DFT results

Nb$_3$V$_3$As$_2$ (space group R32), uniaxial [11-20] strain of +1.6% | GGA-PBE (remark: doubtful) | density of states within about 0.2 eV of the Fermi energy 0.571 states/eV per atom
Ge$_3$P$_4$ (space group P31c) | DFT-LDA (remark: doubtful: it includes the strain energy of another functional's geometry) | formation energy per atom 0.16 eV per atom
Ga$_5$AsSb$_4$ (space group P4/mmm) | PET-OMAD-S (machine-learned potential) (remark: without LO-TO splitting) | highest Γ-point phonon frequency 142 1/cm
Sn$_2$Ge$_3$Si$_3$ (space group P3m1) | LDA+SOC (remark: doubtful: it includes the strain energy of another functional's geometry) | formation energy per atom 0.10 eV per atom